Calculated properties

In12Ga3SiN14 in I-4 by SCAN0 → largest on-site spin moment 0.178 μB
intermetallic Y3CuPd3Ga4 in Imm2 by DFT (PBEsol) → ΔE_f -0.77 eV atom⁻¹